DFT results

crystal	case	method	remark	result
solid Ga(py)Cl3	molecular crystal, space group P21/c, 4 formula units per primitive cell	PBE0-D4//rev-vdW-DF2	the same calculation in rev-vdW-DF2 missed its lab check on differences between like compounds	static-lattice sublimation energy 120.0 kJ/mol; ΔH_subl at 298 K (est., static energy less 2RT) 115.0 kJ/mol; DFT-D4 dispersion term in the electronic sublimation energy 90.2 kJ/mol
solid Ga(CH2tBu)2(acac) (CH2tBu has SMILES CC(C)(C)[CH2-])	hypothetical molecular crystal, P-1, primitive cell containing 2 f.u., structure prototype: the In analog	r2SCAN-D4//rev-vdW-DF2	the same calculation in rev-vdW-DF2 missed its lab check on differences between like compounds	static-lattice sublimation energy 99.3 kJ/mol; ΔH_subl at 298 K (est., static energy less 2RT) 94.3 kJ/mol; DFT-D4 dispersion term in the electronic sublimation energy 68.5 kJ/mol
solid Rh(C6H4F3)(PMe3)(C2H4) (C6H4F3 has SMILES FC(F)(F)[c-]1cccc1)	molecular crystal of Pbca symmetry, primitive cell containing 8 formula units	r2SCAN-D4//rev-vdW-DF2	the same calculation in rev-vdW-DF2 missed its lab check on differences between like compounds	static-lattice sublimation energy 101.4 kJ/mol; ΔH_subl at 298 K (est., static energy less 2RT) 96.5 kJ/mol; DFT-D4 dispersion term in the electronic sublimation energy 59.7 kJ/mol
sublimation Cu2(C15H28N3)2(s) → Cu2(C15H28N3)2(g) (C15H28N3 has SMILES CN(C)C(=NC1CCCCC1)[N-]C1CCCCC1)	molecular crystal in the P-1 structure, primitive cell of 2 formula units	r2SCAN-D4//rev-vdW-DF2	the same calculation in rev-vdW-DF2 missed its lab check on differences between like compounds	static-lattice sublimation energy 170.5 kJ/mol; ΔH_subl at 298 K (est., static energy less 2RT) 165.6 kJ/mol; DFT-D4 dispersion term in the electronic sublimation energy 127.7 kJ/mol
phase change SnCl2 (solid) → SnCl2 (gas)	chain structure, space group Pnma, 4 formula units per primitive cell	r2SCAN+rVV10//rev-vdW-DF2	the same calculation in rev-vdW-DF2 missed its lab check on differences between like compounds	static-lattice sublimation energy 137.4 kJ/mol; solid-to-gas enthalpy change at 298 K 132.8 kJ/mol
sublimation Cu2(C9H18N2)2(OtBu)2(s) → Cu2(C9H18N2)2(OtBu)2(g) (C9H18N2 has SMILES CC(C)N1[C-]=[N+](C(C)C)CC1)	molecular crystal in the P21/c structure, primitive cell of 2 formula units	r2SCAN-D4//rev-vdW-DF2	the same calculation in rev-vdW-DF2 missed its lab check on differences between like compounds	static-lattice sublimation energy 162.8 kJ/mol; ΔH_subl at 298 K (est., static energy less 2RT) 157.8 kJ/mol; DFT-D4 dispersion term in the electronic sublimation energy 110.9 kJ/mol
solid Ga2(C12H18N2O2)(Me)4 (C12H18N2O2 has SMILES CC([O-])=CC(C)=NCCN=C(C)C=C(C)[O-])	molecular solid of P-1 symmetry, primitive cell containing 1 formula unit, packing assumed from the corresponding aluminum compound	PBE0-D4//rev-vdW-DF2	the same calculation in rev-vdW-DF2 missed its lab check on differences between like compounds	static-lattice sublimation energy 143.0 kJ/mol; solid-to-gas enthalpy change at 298 K 137.5 kJ/mol; DFT-D4 dispersion term in the electronic sublimation energy 147.4 kJ/mol
solid C2H6Cl3NOSi (SMILES CN(C)O[Si](Cl)(Cl)Cl)	molecular crystal in the P21/c structure, primitive cell of 8 formula units	r2SCAN-D4//rev-vdW-DF2	the same calculation in rev-vdW-DF2 missed its lab check on differences between like compounds	static-lattice sublimation energy 60.0 kJ/mol; ΔH_subl at 298 K (est., static energy less 2RT) 55.0 kJ/mol; DFT-D4 dispersion term in the electronic sublimation energy 36.8 kJ/mol
solid Al(C10H18N3)H2 (C10H18N3 has SMILES CN(C)Cc1ccc(CN(C)C)[n-]1)	molecular crystal, space group P21/c, 4 formula units per primitive cell	r2SCAN-D4//rev-vdW-DF2	the same calculation in rev-vdW-DF2 missed its lab check on differences between like compounds	static-lattice sublimation energy 94.5 kJ/mol; ΔH_subl at 298 K (est., static energy less 2RT) 89.5 kJ/mol; DFT-D4 dispersion term in the electronic sublimation energy 56.0 kJ/mol
solid Al(NMe3)2Cl2H	molecular crystal, SG Pnma, 4 f.u./primitive cell	rev-vdW-DF2	this method missed its lab check on differences between like compounds; this functional's sublimation energies depend on the pseudopotentials	static-lattice sublimation energy 100.9 kJ/mol; ΔH_subl at 298 K (est., static energy less 2RT) 95.9 kJ/mol; rigid-molecule static sublimation energy (in-crystal molecular geometry) 102.3 kJ/mol; monomer relaxation energy E(optimized) − E(crystal geometry) -1.4 kJ/mol
phase change Nb2Br10 (solid) → Nb2Br10 (gas)	P-1 phase, molecular solid, 1 formula unit in each primitive cell	PBE0-D4//rev-vdW-DF2	the same calculation in rev-vdW-DF2 missed its lab check on differences between like compounds	static-lattice sublimation energy 146.9 kJ/mol; solid-to-gas enthalpy change at 298 K 142.0 kJ/mol; DFT-D4 dispersion term in the electronic sublimation energy 167.9 kJ/mol
solid Ba(C13H25N2)2 (C13H25N2 has SMILES CC(=CC(C)=NC(C)(C)C)[N-]C(C)(C)C)	molecular crystal, space group P21/c, 4 formula units per primitive cell	r2SCAN+rVV10//rev-vdW-DF2	the same calculation in rev-vdW-DF2 missed its lab check on differences between like compounds	static-lattice sublimation energy 158.9 kJ/mol; ΔH_subl at 298 K (est., static energy less 2RT) 153.9 kJ/mol
solid Sn(Me)Cl3	molecular crystal, space group Pna21	PBE0-D4//rev-vdW-DF2	the same calculation in rev-vdW-DF2 missed its lab check on differences between like compounds	static-lattice sublimation energy 73.1 kJ/mol; solid-to-gas enthalpy change at 298 K 67.7 kJ/mol; DFT-D4 dispersion term in the electronic sublimation energy 66.3 kJ/mol
solid Ga(C9H21Sb)(tBu)3 (C9H21Sb has SMILES C[CH](C)[Sb]([CH](C)C)[CH](C)C)	molecular crystal in the P21/c structure, primitive cell of 4 formula units	PBE0-D4//rev-vdW-DF2	the same calculation in rev-vdW-DF2 missed its lab check on differences between like compounds	static-lattice sublimation energy 109.9 kJ/mol; ΔH_subl at 298 K (est., static energy less 2RT) 104.9 kJ/mol; DFT-D4 dispersion term in the electronic sublimation energy 128.8 kJ/mol
solid MgNb2(C2H6O)2(OEt)12 (C2H6O has SMILES CCO)	molecular crystal, space group P-1, 1 formula unit per primitive cell, an ordered model of a disordered crystal	r2SCAN+rVV10//rev-vdW-DF2	the same calculation in rev-vdW-DF2 missed its lab check on differences between like compounds	static-lattice sublimation energy 184.6 kJ/mol; ΔH_subl at 298 K (est., static energy less 2RT) 179.7 kJ/mol
sublimation 1/2 Al2(C8H15N2)2(Me)4(s) → AlC10H21N2(g) (C8H15N2 has SMILES CC(C)(C)N=C1CCC[N-]1)	molecular crystal in the P21/c structure, primitive cell of 4 formula units	r2SCAN+rVV10//rev-vdW-DF2	the same calculation in rev-vdW-DF2 missed its lab check on differences between like compounds	static-lattice sublimation energy 124.7 kJ/mol; ΔH_subl at 298 K (est., static energy less 2RT) 119.8 kJ/mol
solid Zn(C14H24N)(C5Me5) (C14H24N has SMILES Cc1c(C)c(C)[c-](CCCN(C)C)c1C)	molecular crystal in the P21/c structure, primitive cell of 4 formula units	r2SCAN+rVV10//rev-vdW-DF2	the same calculation in rev-vdW-DF2 missed its lab check on differences between like compounds	static-lattice sublimation energy 148.4 kJ/mol; ΔH_subl at 298 K (est., static energy less 2RT) 143.4 kJ/mol
solid Hf(C14H20NSi2)(NMe2) (C14H20NSi2 has SMILES C[Si](C)([N-][Si](C)(C)[c-]1cccc1)[c-]1cccc1)	hypothetical molecular crystal, P21/c, primitive cell containing 4 f.u., structure prototype: the Zr analog	PBE0-D4//rev-vdW-DF2	the same calculation in rev-vdW-DF2 missed its lab check on differences between like compounds	static-lattice sublimation energy 102.7 kJ/mol; ΔH_subl at 298 K (est., static energy less 2RT) 97.7 kJ/mol; DFT-D4 dispersion term in the electronic sublimation energy 114.6 kJ/mol
solid Hf(C5Me5)(C6H13N2)(Me)2 (C6H13N2 has SMILES CCN=C(C)[N-]CC)	crystalline molecular solid of P212121 symmetry, 4 formula units per primitive unit cell	rev-vdW-DF2	this method missed its lab check on differences between like compounds; this functional's sublimation energies depend on the pseudopotentials	static-lattice sublimation energy 122.2 kJ/mol; ΔH_subl at 298 K (est., static energy less 2RT) 117.2 kJ/mol; rigid-molecule static sublimation energy (in-crystal molecular geometry) 128.0 kJ/mol; monomer relaxation energy E(optimized) − E(crystal geometry) -5.8 kJ/mol
crystal-to-vapor transition 1/2 W2Cl10 → WCl5	molecular solid of P-1 symmetry, primitive cell containing 1 formula unit, packing assumed from the corresponding molybdenum compound	PBE0-D4//rev-vdW-DF2	the same calculation in rev-vdW-DF2 missed its lab check on differences between like compounds; the crystal's electronic state is unsure	static-lattice sublimation energy 103.7 kJ/mol; solid-to-gas enthalpy change at 298 K 98.8 kJ/mol
solid Al(C9H18NO)(C7H13N)H2 (C9H18NO has SMILES CC1(C)CCCC(C)(C)N1[O-], C7H13N has SMILES C1CN2CCC1CC2)	molecular crystal, space group P21/m, 2 formula units per primitive cell	PBE0-D4//rev-vdW-DF2	the same calculation in rev-vdW-DF2 missed its lab check on differences between like compounds	static-lattice sublimation energy 112.2 kJ/mol; ΔH_subl at 298 K (est., static energy less 2RT) 107.2 kJ/mol; DFT-D4 dispersion term in the electronic sublimation energy 111.7 kJ/mol
solid Sn4(C5H2F6O4)2 (C5H2F6O4 has SMILES [O-]C([O-])(CC([O-])([O-])C(F)(F)F)C(F)(F)F)	molecular crystal in the I41/a structure, primitive cell of 2 formula units	r2SCAN+rVV10//rev-vdW-DF2	the same calculation in rev-vdW-DF2 missed its lab check on differences between like compounds	static-lattice sublimation energy 155.9 kJ/mol; ΔH_subl at 298 K (est., static energy less 2RT) 150.9 kJ/mol
solid Si6O7Cl10 (SMILES Cl[Si]1(Cl)O[Si](Cl)(Cl)O[Si]2(Cl)O[Si](Cl)(Cl)O[Si](Cl)(Cl)O[Si](Cl)(O1)O2)	molecular crystal in the P21/m structure, primitive cell of 2 formula units	PBE0-D4//rev-vdW-DF2	the same calculation in rev-vdW-DF2 missed its lab check on differences between like compounds	static-lattice sublimation energy 165.3 kJ/mol; ΔH_subl at 298 K (est., static energy less 2RT) 160.3 kJ/mol; DFT-D4 dispersion term in the electronic sublimation energy 194.4 kJ/mol
solid Ru(C5Me5)(CO)2Cl	molecular crystal in the P21/c structure, primitive cell of 4 formula units	PBE0-D4//rev-vdW-DF2	the same calculation in rev-vdW-DF2 missed its lab check on differences between like compounds	static-lattice sublimation energy 104.7 kJ/mol; ΔH_subl at 298 K (est., static energy less 2RT) 99.7 kJ/mol; DFT-D4 dispersion term in the electronic sublimation energy 91.0 kJ/mol